Simulation summary

With GGA-PBEsol, we obtain for Pt2Pd2Ni5 (space group C2/m) an E_f of -0.02 eV/atom.

With r2SCAN meta-GGA, we obtain for Au2GeBi2 (space group P-1) a calculated electronic band gap of 0.00 eV.

With DFT-LDA, we obtain for a sheet of GaSe2 (space group P-1) (4 layers) a VBM depth below vacuum of 4.80 eV.

Calculations on the (110) surface plane of AlBiS2 (space group P2/c) (9.6 Å thick) with HSE06 hybrid DFT yield a calculated min. direct gap of 1.336 eV.

With GGA-PBEsol, we obtain for the (11-20) surface plane of Nb2Ru (space group P-3m1) (9.0 Å thick) a work function of 4.51 eV.

Calculations on a freestanding sheet of MnSnSe4 (space group P2/m) (2L) with PBEsol+SOC yield a density of states within about 0.2 eV of the Fermi energy of 0.264 states/eV per atom, a maximum spin magnetic moment on a single atom of 3.007 Bohr magnetons and a magnitude of the largest atomic orbital magnetic moment of 0.038 Bohr magnetons.

With GGA-PBEsol, we obtain for the (111) surface of Ni6BSn2 (space group Fm-3m) (4.3 Å film) a work function of 4.83 eV.

Calculations on a neutral native C interstitial in Ge6C (space group R3m) (42-atom supercell) with HSE12s yield a density of states within about 0.4 eV of the Fermi energy of 0.046 states/eV per atom.

With DFT-LDA, we obtain for MgNi4P2 (space group R-3m) (remark: doubtful: it includes the strain energy of another functional's geometry) an E_f of -0.47 eV/atom.

With EAM (force field), we obtain for Ti5Ni4Pd2Al (space group Imm2) a Hill-averaged shear modulus G_H of 32.12 GPa, a Young's modulus (Voigt–Reuss–Hill average) of 88.46 GPa, a maximum zone-centre phonon frequency ω_max of the modelled cell of 283.8 1/cm, a mixing enthalpy with respect to Immm Ti5Ni6Al and Immm Ti5Pd6Al of 23.16 meV atom⁻¹, a ν_H of 0.377 and a longitudinal acoustic velocity (polycrystalline average) of 4.968 km/s.

With BLYP+D3(BJ), we obtain for a neutral As-on-Ga antisite defect (site 4 of 6) in Ga3P2As (space group P3m1) (vs. pure elements, 48 atoms/cell) (remark: doubtful: it includes the strain energy of another functional's geometry) a ΔE_f of 2.37 eV.

Calculations on the (100) surface of CuBiS2 (space group Fdd2) (3.8 Å film) with HISS yield a VBM depth below vacuum of 5.26 eV.

Calculations on a neutral Pd vacancy (site 2 of 5) in CrPd14Ga (space group P4/mmm) (vs. pure elements, 32 atoms/cell) with r²SCAN+rVV10 yield a ΔE_f of 1.46 eV.

Calculations on the (101) surface plane of Ta4Ir5Zn (space group P4/mmm) (11.4 Å thick) with r2SCAN meta-GGA yield a density of states within about 0.2 eV of the Fermi energy of 0.676 states/eV per atom.

With SG4, we obtain for the (11-20) surface plane of InGa4As3Sb2 (space group R3m) (4.2 Å thick) a VBM depth below vacuum of 4.95 eV.

With r²SCAN+rVV10, we obtain for a neutral Ni-on-P antisite defect in HfNiP (space group Pnma) (vs. pure elements, 24 atoms/cell) a ΔE_f of 1.94 eV.

With r²SCAN+rVV10, we obtain for a P substitutional on O (site 4 of 4) in haradaite (SrVSi2O7) (1 in every 28 substituted) a net spin magnetisation per cell of 3 Bohr magnetons and a maximum spin magnetic moment on a single atom of 0.779 Bohr magnetons.

With HSE06 hybrid DFT, we obtain for a Lu substitutional on Hf (site 2 of 2) in Sr3CaHf4O12 (space group Pm) (1 in every 8 substituted) a calculated width of the largest electronic gap close to E_F of 5.549 eV, a calculated electronic gap between occupied and empty levels of 0.000 eV, a net spin magnetisation per cell of 1 Bohr magnetons and a maximum spin magnetic moment on a single atom of 0.197 Bohr magnetons.

With GGA-PBEsol, we obtain for Cu2CdO4 (space group I41/a) a B_0 of 144 GPa.

Calculations on the (010) surface of K2HgTe2 (space group C2/m) (7.0 Å film) with r²SCAN+D3(BJ)-ATM yield a VBM depth below vacuum of 4.98 eV.

Calculations on K2MnCl4Br2 (space group I4/mmm) with GGA-PBEsol yield an E_f of -1.40 eV/atom.

Calculations on Zr5C4N (space group C2/m) with DFT-LDA yield a density of states within about 0.4 eV of the Fermi energy of 0.182 states/eV per atom.

With GGA-PBEsol, we obtain for the (110) surface plane of HfZr4N (space group P-1) (11.1 Å thick) a work function of 3.59 eV.

With vdW-DF-C09, we obtain for MoWO6 (space group P-1) (remark: doubtful) an orientationally averaged effective hole mass (harmonic average) of 1.690 mₑ.